Calculated properties

SiSiSi adsorbed on the Mo(110) surface was studied in rev-vdW-DF2, where its shortest Si–Mo bond length between adsorbate and surface equals 2.46 Å and its d_Si–Si of the adsorbed species equals 2.43 Å.